Compound & System & Theory & log10 of the forward rate coefficient in s⁻¹ per surface site at 200 °C, for unit coverages of the reactants & log10 of the forward rate coefficient in s⁻¹ per surface site at 300 °C, for unit coverages of the reactants & log10 of the forward rate coefficient in s⁻¹ per surface site at 400 °C, for unit coverages of the reactants & log₁₀(k_−1/s⁻¹), reverse step, per site with θ = 1 for each reacting adsorbate, T = 300 °C \\
\hline
reaction Ir(cod)* + O* → Ir(cyclo[CCH2CH2CHCHCH2CH2CH])* + OH* on Ir(211) & cod: 1,5-cyclooctadiene & harmonic transition-state theory on RPBE//rev-vdW-DF2 & 1.7 & 3.6 & 5.0 & 1.5 \\